CoHf₃Te₂Ti₃ (P6̄2m, #189) by r2SCAN meta-GGA -> intraband plasma frequency 3.03 eV, root-mean-square Fermi velocity 3.26 ×10⁵ m/s, ρ_0 × λ 17.6 ×10⁻¹⁶ Ω m², smallest intraband plasma frequency 1.34 eV, maximum plasma frequency 4.89 eV, ρλ product along the best axis 6.78 ×10⁻¹⁶ Ω m²
Bi₂F₈Rb (C2/m, #12) by r2SCAN meta-GGA -> intraband plasma frequency 1.70 eV, root-mean-square Fermi velocity 2.68 ×10⁵ m/s, ρ_0 × λ 47.7 ×10⁻¹⁶ Ω m², smallest intraband plasma frequency 1.00 eV, maximum plasma frequency 2.46 eV, ρλ product along the best axis 23.2 ×10⁻¹⁶ Ω m²